Simulation summary

compound	symmetry	system	functional	remark	result	expt.
La5Sb4Te	Immm	-	DFT (r2SCAN)	-	atomic volume 35.1 Å³ per atom	-
monoclinic CdCu2GeTe3Se	Cm	hydrogen interstitial	the study of a defect (r2SCAN+rVV10, against HSE06's band edges)	-	energy of formation of the defect with the Fermi energy at the gap centre, in the growth limit that favours it 1.71 eV	-
La2W3O12	C2/c	-	DFT (r2SCAN)	with most of the surface rearranged	elongation of the equilibrium crystal habit 1.32; flatness of the equilibrium crystal habit 1.07; dominant facet family's share of the equilibrium crystal shape (ECS) area 27 %; average surface energy of the equilibrium crystal shape 0.561 J/m2; 5 nm particle formation energy -2.797 eV/atom; Wadell sphericity of the Wulff polyhedron 0.92	-
calcium ferrite-type Al2CaO4	-	-	r2SCAN+rVV10	-	D_calc 4.02 g cm⁻³; E_hull (compound itself excluded from the hull) 21 meV per atom; cohesive energy per atom 6.38 eV/atom	Al2CaO4 (P21/c): density = 2.98 g/cm³ (printed as relative density)
Ta4Ni2C	Fd-3m	-	DFT (r2SCAN)	-	D_calc 14.47 g cm⁻³; E_hull (compound itself excluded from the hull) -4 meV per atom; cohesive energy per atom 7.43 eV/atom; density of states at the Fermi level 0.88 per eV per atom	-
tetragonal AuAg4Li4(110) slab	I4/mmm	-	RPA, on RPBE's structures	-	OH adsorption energy E_ads calculated within the random-phase approximation (RPA) -0.93 eV	-
Ca2Rh12Sn7	P-6	-	the RPA on formation and cohesion (on r2SCAN's orbitals)	from white Sn	E_f (RPA) -0.48 eV/atom	-
mullite-type Al4Bi2O9	-	-	an optimally tuned hybrid with spin-orbit coupling	-	computed electronic band gap 4.93 eV	-
La3Cu4Ge4	Immm	(114) surface	DFT (r2SCAN)	-	work function Φ 3.58 eV	-
orthorhombic Ho5AsS4(105) slab	Immm	-	DFT (r2SCAN)	-	surface energy 0.73 J/m2	-
orthorhombic AlIrDy(101) slab	Pnma	-	RPBE	-	ΔE_O (RPBE) -2.08 eV; ΔE_C (RPBE) 2.11 eV; difference in energy of adsorption (C minus O) at the GGA-RPBE level 4.196 eV	-
monoclinic ReNa2O3	P21/m	-	r2SCAN+rVV10	-	modulus of rigidity 82 GPa; modulus of elasticity 202 GPa	-
orthorhombic Ti3S	Cmcm	-	DFT (r2SCAN)	-	D_calc 4.83 g cm⁻³; E_hull (compound itself excluded from the hull) -12 meV per atom; density of states at the Fermi level 0.64 per eV per atom	-
monoclinic ZnRh2La2	C2/c	-	r2SCAN, from the Fermi surface	-	mean plasma frequency 2.60 eV	-
cubic Al20Cr2Y	Fd-3m	-	DFT (r2SCAN)	-	spin polarization of the current (negative for minority spin) -12 %; smallest unscreened plasma frequency for any polarisation direction 2.97 eV; highest Drude plasma frequency along any direction 2.97 eV; ρ × λ 23.6 10⁻¹⁶ Ω m²; resistivity–mean free path product along the most favorable axis 23.6 10⁻¹⁶ Ω m²; (ρλ)_max (worst axis) 23.6 10⁻¹⁶ Ω m²	-
tetragonal Au2Sc(110) slab	I4/mmm	-	DFT (r2SCAN)	-	meta-GGA (r2SCAN) adsorption energy for *H -0.161 eV; r2SCAN E_ad(CO) -0.79 eV; ΔE(H*) − ΔE(CO*) computed with r2SCAN 0.63 eV	-
C15 Rh2Gd(100) slab	-	-	DFT (r2SCAN)	-	work function Φ 3.57 eV	-
triclinic Fe5CrP6O24	P1	-	r2SCAN+U	-	enthalpy of formation -2.23 eV/atom	-
rhombohedral Si19Te8	R3c	-	G0W0@r2SCAN (with r2SCAN's spin-orbit coupling added)	-	computed direct QP gap (G₀W₀+SOC) 1.32 eV; computed ΔE_g (direct minus fundamental, SOC-corrected G0W0) 0.00 eV	-
SrSbSe3	P212121	-	hybrid DFT (HSE06)	-	computed electronic band gap 0.91 eV	-
Na2AuSb	Cmcm	-	r2SCAN+rVV10	-	D_calc 6.07 g cm⁻³; E_hull (compound itself excluded from the hull) -46 meV per atom; cohesive energy per atom 2.72 eV/atom	-
orthorhombic ZrSc2N	Immm	-	DFT (r2SCAN)	-	elongation of the equilibrium crystal habit 1.06; flatness of the equilibrium crystal habit 1.14; dominant facet family's share of the equilibrium crystal shape (ECS) area 32 %; average surface energy of the equilibrium crystal shape 1.51 J/m2; 5 nm particle formation energy -0.773 eV/atom; Wadell sphericity of the Wulff polyhedron 0.91	-
Ti2Sn	I4/mcm	-	DFT (r2SCAN)	-	net magnetization 0.00 μB per atom	-
Sr3Pd2Cu	Pnma	(001) surface	DFT (r2SCAN)	-	work function Φ 2.77 eV	-
orthorhombic GaNiTb2	Amm2	-	DFT (r2SCAN)	-	enthalpy of formation -0.52 eV/atom	-
tetragonal In2Co5Tc	I4/mmm	-	DFT (r2SCAN)	-	net magnetization 1.19 μB per atom	-
zincospiroffite (Zn2Te3O8)	-	-	r2SCAN+rVV10	-	bulk modulus B 55 GPa	-
monoclinic Mo2Ti2C3	C2/m	-	DFT (LDA)	-	atomic volume 10.9 Å³ per atom	-
YHf3N4	C2/m	(101) surface	DFT (r2SCAN)	on (101), next to Hf	energy barrier for dissociating gaseous H2 on the surface (r²SCAN) 0.355 eV; activation barrier E_a for H2(ads) dissociation calculated with the r2SCAN functional 0.44 eV; energy of the H2 dissociation transition state with the r2SCAN functional 0.36 eV; DFT-r2SCAN energy of side-by-side H2 dissociation products -0.99 eV	-
orthorhombic Ba2Ge2Se5	Pnma	neutral barium vacancy	DFT (r2SCAN)	-	change in total supercell magnetisation on introducing a vacancy 0.00 μ_B	-
chalcopyrite SnCdP2(110) slab	I-42d	-	the study of adsorption in HSE06+D4 (starting from r2SCAN+rVV10's structures)	-	ΔE_O* (HSE06+D4) 0.74 eV; ΔE_S* (HSE06+D4) -0.12 eV; HSE06+D4 adsorption energy difference (O minus S) 0.861 eV	-
triclinic In2Rb4S5	P-1	-	the study of doping limits (r2SCAN, against HSE06's band edges)	-	n-type doping limit below the CBM 0.45 eV; p-type doping limit above the VBM 0.89 eV	-